Computed values

| formula | symmetry | system | functional | remark | result |
|---|---|---|---|---|---|
| IrPtNi3Al5 | P4mm | (110) surface, 6.2 Å film | HSEsol | doubtful | DOS near E_F (about ±0.2 eV) 0.294 states/eV per atom |
| NbV3O10 | P1 | - | mBEEF | doubtful: it includes the strain energy of another functional's geometry | formation energy per atom -2.56 eV/atom |
| SrAg2GaSi | - | (100) film, about 9 Å thick (on the ordered crystal's own axes), with Au for the outermost Ag | PBEsol | - | DOS near E_F (about ±0.2 eV) 0.366 states/eV per atom |
| Cr3Ge | Pm-3n | - | r2SCAN | - | DOS near E_F (about ±0.4 eV) 0.714 states/eV per atom |